Simulation summary

Crystal	Space group	Method	Lattice constant a [angstrom]	Cell length b [angstrom]	c [angstrom]
Ga₂TiZr₂	No. 12	DFT (r2SCAN)	6.964	8.392	3.932